DFT results

Crystal & System & Functional & Remark & Gibbs energy of the addition intermediate at 25 °C measured from the isolated reactants [kJ mol⁻¹] \\
\hline
the aqueous cleavage of the Si-C bond of Si(OH)F2-CH2SiH3 (a cluster model of SiC or SiCO) by acid hydrolysis with H3O⁺ & 3 further explicit waters, etchant at 1 mol/L, associative path & DLPNO-CCSD(T)/CBS//B3LYP-D4 plus ωB97M-V/SMD solvation & this method missed its lab check; a structure keeps a stray imaginary mode; probably too high, as the hydronium must stay beside the bond & 64.2 \\
aqueous reaction of water with the SiGe model cluster Ge(SiH$_3$)$_2$F-SiH$_3$ that breaks the Ge–Si bond & microsolvated by 3 additional waters, in pure water, associative channel & ωB97M-V/SMD//B3LYP-D4 & this method missed its lab check; a structure keeps a stray imaginary mode & 12.8 \\
hydrolytic cleavage of the Si–H bond in SiHF$_2$-H in liquid water & microsolvated by 3 additional waters, in pure water, associative channel & PBE0-D3(BJ)/SMD//B3LYP-D4 & this method missed its lab check; a structure keeps a stray imaginary mode & 18.3 \\
the aqueous cleavage of the Si-Si bond of SiH-Si at a corner of a ten-atom cage cut from silicon and capped with H, as on a (111) face (a cluster model of silicon) by HF & 3 further explicit waters, etchant at 1 mol/L, associative path & PBE0-D3(BJ)/SMD//B3LYP-D4 & this method missed its lab check; a structure keeps a stray imaginary mode & 84.0 \\